Crystal & Space group & System & Method & Remark & Result \\
\hline
Sc2NbZn & P4/mmm & - & TASK & - & calculated Eg 0.00 eV \\
monoclinic yttrium aluminum hafnium nitride (YAlHfN2) & C2/m & - & HSE06+D3(BJ) & - & heat of formation -1.37 eV atom⁻¹ \\
orthorhombic molybdenum tungsten silicide (Mo2WSi6) & C222 & - & DFT-r2SCAN & doubtful: the gap is so narrow that the bands may be crossed or inverted & calculated Eg 0.04 eV \\
tetragonal lead cadmium tin antimonide (PbCdSn2Sb4) & I-4 & (001) plane strained biaxially by +0.8% & DFT-r2SCAN & - & a 6.871 Å; lattice parameter c 12.92 Å; density ρ 5.686 g cm⁻³; mean nearest-neighbour distance 2.882 Å; distance from cadmium to the closest atom in its first coordination shell 2.882 Å; longest Cd bond length in the first coordination shell 2.882 Å \\
tetragonal niobium titanium carbide (NbTiC) & P4/nmm & - & PBEsol+DMFT & - & largest paramagnetic-state d-shell local moment at long times 0.163 Bohr magnetons; largest instantaneous d-shell magnetic moment 1.668 Bohr magnetons; mass enhancement m*/m 1.153 \\
orthorhombic tin silicide (SnSi3) & Cmcm & (001) plane strained biaxially by -3% & LAK & - & average DOS within approximately ±0.2 eV of the Fermi level 0.043 states/eV per atom \\
cubic CaSn2 intermetallic & Fd-3m & - & DFT-PBEsol & - & cell volume per atom 28.0 Å^3/atom \\
trigonal Ti2Sn3S7Se3 & P3m1 & +1.5% uniaxial deformation along [11-20], cell otherwise fixed & PET-OMAD-S+D3(BJ) (machine-learned potential) & - & E(ε) − E(0) 1.920 meV atom⁻¹; uniaxial stress (tension positive) 1.954 GPa \\
tetragonal B3N2As & I-4m2 & uniaxial strain ε = +2.25% along [110] & DFT-PBEsol & - & wavenumber of the lowest-lying optical phonon at the Brillouin zone centre (negative if imaginary) 254.2 cm-1; Tr(κL)/3 at 300 K 91.51 W/(m·K); mean κ_lat of the monoisotopic crystal at T = 300 K 95.07 W/(m·K) \\
rhombohedral InB3Sb4 & R3m & at a pressure of 10 GPa & DFT-PBEsol & - & cell volume per atom 18.9 Å^3/atom \\
monoclinic AlBN2 & Pc & uniaxial strain ε = +1% along [001] & r2SCAN+rVV10 & - & calculated Eg 3.23 eV \\
monoclinic BaAg2SiS2Te2 & C2 & (001) plane strained biaxially by +0.8% & DFT-PBEsol & - & calculated Eg 0.51 eV \\